Calculated properties

WMoSe$_{3}$Te, 2D slab, +0.75% uniaxial strain in its plane, at right angles to a shortest lattice vector
functional: r²SCAN
electron effective mass m*: 0.47 m_e

ordered AlP$_{0.5}$As$_{0.5}$ (Pm, No. 6)
functional: RPBE+D3
directionally averaged hole effective mass (harmonic mean): 0.301 m_e

Mo$_{2}$Re$_{2}$SSe$_{7}$ (P3m1, No. 156), at 2 GPa
functional: r2SCAN+D3(BJ)
calculated bandgap: 0.00 eV

CrFeGa$_{2}$ (P4/mmm, No. 123), +0.8% uniaxial strain along [110]
functional: MACE-MPA-0 (machine-learned potential)
total energy per atom referenced to zero strain: 0.384 meV/atom
uniaxial tensile stress (negative in compression): 1.134 GPa

W$_{4}$NbC$_{5}$ (I4/mmm, No. 139)
functional: LDA
remark: doubtful: it includes the strain energy of another functional's geometry
ΔE$_{f}$: 0.05 eV/atom

PbSe (lead monoselenide), 2D slab, +1.2% biaxial strain in its plane
functional: GFN1-xTB (tight binding)
remark: without LO-TO splitting
highest-frequency Γ mode without LO–TO splitting: 201 cm^-1

PbSnSeTe (P4/mmm, No. 123), -1% uniaxial strain along [110]
functional: PET-OMat-S (machine-learned potential)
total energy per atom referenced to zero strain: 1.079 meV/atom
uniaxial tensile stress (negative in compression): -1.103 GPa

Mo₄SSeTe₆ (Pm), uniaxial [010] strain of -0.75%
functional: r²SCAN
calculated minimum direct band gap: 0.912 eV

K$_{2}$PtC$_{2}$ (P$\bar{3}$m1, No. 164), +2% uniaxial strain along [11-20]
functional: PET-OMat-S (machine-learned potential)
mean atomic volume: 24.8 Å³/atom

RuCoNiSi$_{6}$ (P3m1, No. 156), -1.5% biaxial strain in the (0001) plane
functional: LDA
mean atomic volume: 13.0 Å³/atom

WMoP2Cl2 (P-6m2)
functional: PBE+D3(BJ)
ΔE$_{f}$: -0.05 eV/atom

Mg$_{2}$ZnS$_{2}$Se (Cm, No. 8)
functional: PET-MAD-S 1.6 (machine-learned potential)
wavenumber of the lowest-lying optical phonon at the Brillouin zone centre (negative if imaginary): 82.46 cm^-1